r²SCAN, from the optical spectrum run on Mg-Au compound MgAu2 in Cmcm finished: Drude plasma frequency = 7.08 eV